DFT results

At the DFT-HSE06 level, K2AgSb [Cmcm] shows a calculated direct gap E_g^dir of 1.94 eV, a calculated density of 3.65 g cm⁻³ and a formation energy ΔE_cp relative to the most competing phases of -33 meV atom⁻¹. At the DFT-PBE level, orthorhombic Ca₂NbN₃ [Cmc2₁] shows a calculated density of 3.63 g cm⁻³ and an E_coh of 5.64 eV per atom. At the DFT-HSE06 level, Sr3TiO5 [C2] shows a calculated direct gap E_g^dir of 4.06 eV. According to DFT-r2SCAN, orthorhombic KAgO₂ [Cmcm] has a calculated density of 3.98 g cm⁻³ and an E_coh of 3.13 eV per atom. At the DFT-r2SCAN level, cubic SrPb₃ [Pm3̄m] shows a calculated density of 9.40 g cm⁻³, an E_coh of 3.01 eV per atom and an electronic density of states at the Fermi level N(E_F) of 0.25 per eV per atom. According to r2SCAN+U, monoclinic Na₃Mn₂O₅ [C2/m] has a cell volume per atom of 10 Å³ per atom. According to DFT-r2SCAN, hexagonal Th₂Cu₂ZnGe [P6̄m2] has a bulk modulus B of 103 GPa. At the DFT-r2SCAN level, NaRuO2 [Fd-3m] shows a calculated density of 6.09 g cm⁻³, a formation energy ΔE_cp relative to the most competing phases of 78 meV atom⁻¹, an E_coh of 4.56 eV per atom and an electronic density of states at the Fermi level N(E_F) of 0.32 per eV per atom. According to r2SCAN+U, monoclinic V₂Tc₂O₉ [C2/m] has an enthalpy of formation of -2.0 eV per atom. According to DD-r2SCANH with spin-orbit coupling, β-K2Te2 [P63/mmc] has an E_g^dir − E_g (DD-r2SCANH) of 0.00 eV. At the r2SCAN+U level, Mg4Ni2GeO8 [I4/mmm] shows a net magnetization of 0.0 μB per atom. According to DFT-PBE, hexagonal AgNiF₃ [P6₃/mmc] has a calculated density of 5.35 g cm⁻³, a formation energy ΔE_cp relative to the most competing phases of 113 meV atom⁻¹ and an E_coh of 3.44 eV per atom. According to r2SCAN+D4, orthorhombic LuO(NO₃) [Pcca] has an enthalpy of formation of -1.8 eV per atom. At the DFT-PBE level, rhombohedral RbRhS₂ [R3̄m] shows a calculated density of 4.89 g cm⁻³, a formation energy ΔE_cp relative to the most competing phases of -31 meV atom⁻¹ and an E_coh of 3.89 eV per atom. At the DFT-PBE level, hexagonal MgAlB₄ [P6/mmm] shows a cell volume per atom of 9 Å³ per atom. According to DFT-HSE06, monoclinic OsSeI [P2₁/c] has a calculated electronic band gap of 0.3 eV.